When Cu substituted for Al at the (211) twin boundary of θ-phase CuAl2 (substituting for Al 1.5 Å from the boundary plane, one antisite atom per 0.74 nm²) is calculated with r²SCAN (remark: not checked against measurements), the solute binding energy relative to a substitutional site in bulk CuAl2, negative if bound is -0.36 eV.
When Al substituting for Cu at the coincidence interface of Al-terminated θ-CuAl2(001) with two sheets of graphene (one antisite atom per 1.08 nm², matched at 3:20 surface cells, rotated by 15°, graphene strained by 3.5% and -0.4%) is calculated with RPBE+D4 (remark: not checked against measurements; an idealized interface, with no sites tried inside the graphene), the energy of the solute at its most stable segregation site minus that on a substitutional site in bulk CuAl2 is -0.07 eV.